Calculated properties

At the LDA level, Br incorporated on the S sublattice (site 1 of 3) in HfZrS₃Se (P3m1, #156) (1 out of 12) (remark: doubtful: it includes the strain energy of another functional's geometry) shows a substitution energy of 0.03 eV.

According to PBE+D3(BJ), Ga incorporated on the Zn sublattice (site 2 of 2) in MgCdZn₂S₄ (R3m, #160) (1 out of 8) (remark: doubtful: it includes the strain energy of another functional's geometry) has a substitution energy of 1.31 eV.

According to PBEsol, N incorporated on the B sublattice in lanthanum hexaboride (Pm-3m, #221) (1 out of 24) has a substitution energy of 2.37 eV.

According to PBE, Sn substituting for Ga in InGaZnO4 (R3m) (1 in 4) (remark: doubtful: it includes the strain energy of another functional's geometry) has a substitution energy of 1.76 eV.

At the rev-vdW-DF2 level, Bi substituting for Sb (site 1 of 2) in Ge2Sb2Te5 (Cm) (1 in 8) (remark: doubtful: it includes the strain energy of another functional's geometry) shows a substitution energy of -0.22 eV.

According to PET-OMat-S (machine-learned potential), In incorporated on the Sn sublattice in NaCl-type tin monoselenide (1 out of 16) has a substitution energy of 0.02 eV.

According to PBEsol, S incorporated on the N sublattice (site 2 of 8) in Ge₅SiN₈ (Pm, #6) (1 out of 16) (remark: doubtful) has a substitution energy of 3.00 eV.

At the PET-OMat-S (machine-learned potential) level, Ga substituting for Si (next to 2 Co, 2 Ni and 6 Si) in CoNiSi4 (P4/nmm) (1 in 32) shows a substitution energy of 0.31 eV.

At the MACE-MPA-0 (machine-learned potential) level, Ta substituting for Nb in WNbSi4 (C2/m) (1 in 6) shows a substitution energy of 0.20 eV.

At the PBE+D3(BJ) level, Sb incorporated on the Se sublattice in Hf₃S₄Se₂ (P-3m1, #164) (1 out of 8) shows a substitution energy of 2.42 eV.

According to MACE-MPA-0 (machine-learned potential), Se incorporated on the N sublattice (site 2 of 4) in TaNbN₂ (Pmm2, #25) (1 out of 12) has a substitution energy of 4.50 eV.

At the MACE-MPA-0+D3(BJ) (machine-learned potential) level, Cl incorporated on the Br sublattice in potassium bromide (Pm-3m, #221) (1 out of 16) shows a substitution energy of -0.28 eV.